Computed values

Task: estimate the a collision-limit estimate on ωB97M-V//PBE0-D3(BJ) result for the gas-phase reaction Hf(NMe2)3(hmds) → Hf(NMe2)3 + hmds (hmds: bis(trimethylsilyl)amido) (remark: not checked against measurements).
Answer: log₁₀ of the upper-bound high-pressure-limit rate coefficient in s⁻¹ at 200 °C -32.8, log₁₀ of the upper-bound high-pressure-limit rate coefficient in s⁻¹ at 300 °C -23.3 and log₁₀ of the upper-bound high-pressure-limit rate coefficient in s⁻¹ at 400 °C -16.7

Q: What does a collision-limit estimate on PBE0-D3(BJ) give for the gas-phase reaction Cr(CO)5(N2) → Cr(CO)4(N2) + CO (remark: not checked against measurements)?
A: The log₁₀ of the upper-bound high-pressure-limit rate coefficient in s⁻¹ at 200 °C is -0.3, the log₁₀ of the upper-bound high-pressure-limit rate coefficient in s⁻¹ at 300 °C is 3.0 and the log₁₀ of the upper-bound high-pressure-limit rate coefficient in s⁻¹ at 400 °C is 5.4.

Task: estimate the a collision-limit estimate on PBE0-D3(BJ) result for the gas-phase reaction HfF2 → HfF + F (remark: not checked against measurements; spin-orbit coupling is treated only roughly).
Answer: log₁₀ of the upper-bound high-pressure-limit rate coefficient in s⁻¹ at 200 °C -55.0, log₁₀ of the upper-bound high-pressure-limit rate coefficient in s⁻¹ at 300 °C -42.6 and log₁₀ of the upper-bound high-pressure-limit rate coefficient in s⁻¹ at 400 °C -33.9

Q: What does a collision-limit estimate on r2SCAN-D4//PBE0-D3(BJ) give for the gas-phase reaction Rh(EtCp)(cod) → Rh(cod) + EtCp (cod: 1,5-cyclooctadiene) (remark: not checked against measurements)?
A: The log₁₀ of the upper-bound high-pressure-limit rate coefficient in s⁻¹ at 200 °C is -20.3, the log₁₀ of the upper-bound high-pressure-limit rate coefficient in s⁻¹ at 300 °C is -13.0 and the log₁₀ of the upper-bound high-pressure-limit rate coefficient in s⁻¹ at 400 °C is -7.9.

Task: estimate the a collision-limit estimate on CCSD(T)//PBE0-D3(BJ) result for the gas-phase reaction BBr3 → BBr2 + Br (remark: not checked against measurements).
Answer: log₁₀ of the upper-bound high-pressure-limit rate coefficient in s⁻¹ at 200 °C -27.9, log₁₀ of the upper-bound high-pressure-limit rate coefficient in s⁻¹ at 300 °C -20.1 and log₁₀ of the upper-bound high-pressure-limit rate coefficient in s⁻¹ at 400 °C -14.5

Task: estimate the a collision-limit estimate on PBE0-D3(BJ) result for the gas-phase reaction TeHBr → TeH + Br (remark: not checked against measurements; spin-orbit coupling is treated only roughly).
Answer: log₁₀ of the upper-bound high-pressure-limit rate coefficient in s⁻¹ at 200 °C -7.5, log₁₀ of the upper-bound high-pressure-limit rate coefficient in s⁻¹ at 300 °C -3.6 and log₁₀ of the upper-bound high-pressure-limit rate coefficient in s⁻¹ at 400 °C -0.8

Q: What does a collision-limit estimate on PBE0-D3(BJ) give for the gas-phase reaction Pd(MeCp)(allyl) → Pd(MeCp) + allyl (remark: not checked against measurements)?
A: The log₁₀ of the upper-bound high-pressure-limit rate coefficient in s⁻¹ at 200 °C is -11.7, the log₁₀ of the upper-bound high-pressure-limit rate coefficient in s⁻¹ at 300 °C is -6.1 and the log₁₀ of the upper-bound high-pressure-limit rate coefficient in s⁻¹ at 400 °C is -2.2.

Q: What does a collision-limit estimate on ωB97M(2)//PBE0-D3(BJ) give for the gas-phase reaction SnMe3(OiPr) → SnMe3 + OiPr (remark: not checked against measurements)?
A: The log₁₀ of the upper-bound high-pressure-limit rate coefficient in s⁻¹ at 200 °C is -20.3, the log₁₀ of the upper-bound high-pressure-limit rate coefficient in s⁻¹ at 300 °C is -13.4 and the log₁₀ of the upper-bound high-pressure-limit rate coefficient in s⁻¹ at 400 °C is -8.5.

Q: What does a collision-limit estimate on r2SCAN-D4//PBE0-D3(BJ) give for the gas-phase reaction Co(MeCp)2 → Co(MeCp) + MeCp (remark: not checked against measurements; a ground state's spin is unsure)?
A: The log₁₀ of the upper-bound high-pressure-limit rate coefficient in s⁻¹ at 200 °C is -22.1, the log₁₀ of the upper-bound high-pressure-limit rate coefficient in s⁻¹ at 300 °C is -14.7 and the log₁₀ of the upper-bound high-pressure-limit rate coefficient in s⁻¹ at 400 °C is -9.4.

Q: What does a collision-limit estimate on ωB97M-V//PBE0-D3(BJ) give for the gas-phase reaction Ta(nPr)Cl4 → TaCl4 + nPr (remark: not checked against measurements)?
A: The log₁₀ of the upper-bound high-pressure-limit rate coefficient in s⁻¹ at 200 °C is -2.9, the log₁₀ of the upper-bound high-pressure-limit rate coefficient in s⁻¹ at 300 °C is 1.1 and the log₁₀ of the upper-bound high-pressure-limit rate coefficient in s⁻¹ at 400 °C is 3.9.

Q: What does a collision-limit estimate on CCSD(T)//PBE0-D3(BJ) give for the gas-phase reaction BCl2(hfac) → BCl2 + hfac (hfac: hexafluoroacetylacetonato) (remark: not checked against measurements)?
A: The log₁₀ of the upper-bound high-pressure-limit rate coefficient in s⁻¹ at 200 °C is -37.3, the log₁₀ of the upper-bound high-pressure-limit rate coefficient in s⁻¹ at 300 °C is -27.0 and the log₁₀ of the upper-bound high-pressure-limit rate coefficient in s⁻¹ at 400 °C is -19.9.

Task: estimate the a collision-limit estimate on r2SCAN-D4//PBE0-D3(BJ) result for the gas-phase reaction [InCl2(SH)]2 → 2 InCl2(SH) (remark: not checked against measurements).
Answer: log₁₀ of the upper-bound high-pressure-limit rate coefficient in s⁻¹ at 200 °C 4.4, log₁₀ of the upper-bound high-pressure-limit rate coefficient in s⁻¹ at 300 °C 7.2 and log₁₀ of the upper-bound high-pressure-limit rate coefficient in s⁻¹ at 400 °C 9.1

Q: What does a collision-limit estimate on CCSD(T)//PBE0-D3(BJ) give for the gas-phase reaction SbMe2(NH2) → SbMe2 + NH2 (remark: not checked against measurements)?
A: The log₁₀ of the upper-bound high-pressure-limit rate coefficient in s⁻¹ at 200 °C is -12.3, the log₁₀ of the upper-bound high-pressure-limit rate coefficient in s⁻¹ at 300 °C is -7.1 and the log₁₀ of the upper-bound high-pressure-limit rate coefficient in s⁻¹ at 400 °C is -3.5.

Q: What does a collision-limit estimate on r2SCAN-D4//PBE0-D3(BJ) give for the gas-phase reaction SnH3(NEt2) → SnH3 + NEt2 (remark: not checked against measurements)?
A: The log₁₀ of the upper-bound high-pressure-limit rate coefficient in s⁻¹ at 200 °C is -5.6, the log₁₀ of the upper-bound high-pressure-limit rate coefficient in s⁻¹ at 300 °C is -1.5 and the log₁₀ of the upper-bound high-pressure-limit rate coefficient in s⁻¹ at 400 °C is 1.5.

Task: estimate the a collision-limit estimate on ωB97M(2)//PBE0-D3(BJ) result for the gas-phase reaction Rh(acac)(cod) → Rh(acac) + cod (acac: acetylacetonato, cod: 1,5-cyclooctadiene) (remark: not checked against measurements; a ground state's spin is unsure).
Answer: log₁₀ of the upper-bound high-pressure-limit rate coefficient in s⁻¹ at 200 °C -23.4, log₁₀ of the upper-bound high-pressure-limit rate coefficient in s⁻¹ at 300 °C -15.7 and log₁₀ of the upper-bound high-pressure-limit rate coefficient in s⁻¹ at 400 °C -10.3

Task: estimate the a collision-limit estimate on ωB97M(2)//PBE0-D3(BJ) result for the gas-phase reaction Zn(SH)2 → Zn(SH) + SH (remark: not checked against measurements).
Answer: log₁₀ of the upper-bound high-pressure-limit rate coefficient in s⁻¹ at 200 °C -21.4, log₁₀ of the upper-bound high-pressure-limit rate coefficient in s⁻¹ at 300 °C -14.6 and log₁₀ of the upper-bound high-pressure-limit rate coefficient in s⁻¹ at 400 °C -9.9

Q: What does a collision-limit estimate on PBE0-D3(BJ) give for the gas-phase reaction Zr(NH2)(OMe)3 → Zr(NH2)(OMe)2 + OMe (remark: not checked against measurements)?
A: The log₁₀ of the upper-bound high-pressure-limit rate coefficient in s⁻¹ at 200 °C is -30.1, the log₁₀ of the upper-bound high-pressure-limit rate coefficient in s⁻¹ at 300 °C is -21.5 and the log₁₀ of the upper-bound high-pressure-limit rate coefficient in s⁻¹ at 400 °C is -15.4.

Q: What does a collision-limit estimate on ωB97M(2)//PBE0-D3(BJ) give for the gas-phase reaction [GaH2(OiPr)]2 → 2 GaH2(OiPr) (remark: not checked against measurements)?
A: The log₁₀ of the upper-bound high-pressure-limit rate coefficient in s⁻¹ at 200 °C is -0.9, the log₁₀ of the upper-bound high-pressure-limit rate coefficient in s⁻¹ at 300 °C is 2.8 and the log₁₀ of the upper-bound high-pressure-limit rate coefficient in s⁻¹ at 400 °C is 5.5.

Q: What does a collision-limit estimate on ωB97M-V//PBE0-D3(BJ) give for the gas-phase reaction Sc(iPr-amd)3 → Sc(iPr-amd)2 + iPr-amd (iPr-amd: N,N'-diisopropylacetamidinato) (remark: not checked against measurements)?
A: The log₁₀ of the upper-bound high-pressure-limit rate coefficient in s⁻¹ at 200 °C is -30.5, the log₁₀ of the upper-bound high-pressure-limit rate coefficient in s⁻¹ at 300 °C is -21.3 and the log₁₀ of the upper-bound high-pressure-limit rate coefficient in s⁻¹ at 400 °C is -14.8.

Task: estimate the a collision-limit estimate on ωB97M-V//PBE0-D3(BJ) result for the gas-phase reaction SbH2Et → SbH2 + Et (remark: not checked against measurements).
Answer: log₁₀ of the upper-bound high-pressure-limit rate coefficient in s⁻¹ at 200 °C -5.5, log₁₀ of the upper-bound high-pressure-limit rate coefficient in s⁻¹ at 300 °C -1.3 and log₁₀ of the upper-bound high-pressure-limit rate coefficient in s⁻¹ at 400 °C 1.7

Q: What does a collision-limit estimate on ωB97M(2)//PBE0-D3(BJ) give for the gas-phase reaction PCl2(NEtMe) → PCl2 + NEtMe (remark: not checked against measurements)?
A: The log₁₀ of the upper-bound high-pressure-limit rate coefficient in s⁻¹ at 200 °C is -14.5, the log₁₀ of the upper-bound high-pressure-limit rate coefficient in s⁻¹ at 300 °C is -8.6 and the log₁₀ of the upper-bound high-pressure-limit rate coefficient in s⁻¹ at 400 °C is -4.4.

Task: estimate the a collision-limit estimate on ωB97M-V//PBE0-D3(BJ) result for the gas-phase reaction [Ag(OH)]2 → 2 Ag(OH) (remark: not checked against measurements).
Answer: log₁₀ of the upper-bound high-pressure-limit rate coefficient in s⁻¹ at 200 °C -2.1, log₁₀ of the upper-bound high-pressure-limit rate coefficient in s⁻¹ at 300 °C 1.3 and log₁₀ of the upper-bound high-pressure-limit rate coefficient in s⁻¹ at 400 °C 3.6

Q: What does a collision-limit estimate on PBE0-D3(BJ) give for the gas-phase reaction Sb(tBu)Cl2 → SbCl2 + tBu (remark: not checked against measurements)?
A: The log₁₀ of the upper-bound high-pressure-limit rate coefficient in s⁻¹ at 200 °C is -2.8, the log₁₀ of the upper-bound high-pressure-limit rate coefficient in s⁻¹ at 300 °C is 1.2 and the log₁₀ of the upper-bound high-pressure-limit rate coefficient in s⁻¹ at 400 °C is 3.9.

Task: estimate the a collision-limit estimate on ωB97M-V//PBE0-D3(BJ) result for the gas-phase reaction Si(NHtBu)4 → Si(NHtBu)3 + NHtBu (remark: not checked against measurements).
Answer: log₁₀ of the upper-bound high-pressure-limit rate coefficient in s⁻¹ at 200 °C -27.8, log₁₀ of the upper-bound high-pressure-limit rate coefficient in s⁻¹ at 300 °C -19.2 and log₁₀ of the upper-bound high-pressure-limit rate coefficient in s⁻¹ at 400 °C -13.2